DFT (r2SCAN) predicts that orthorhombic MnFeB₂ (Amm2) has a density ρ of 6.62 g cm⁻³, a formation energy with respect to competing phases of -13 meV per atom, an E_coh of 5.44 eV per atom and a total density of states (TDOS) at EF of 0.35 per eV per atom.